1. InGaZnO4 (amorphous, low density, 5.53 g/cm³), Ga atom (bonded to 4 O at 1.83 to 1.87 Å), defect-free, quenched sample 4: r2SCAN with semicore states (remark: such values missed their lab check; a learned potential made the glass) ⁷¹Ga quadrupolar coupling constant C_Q -6.0 MHz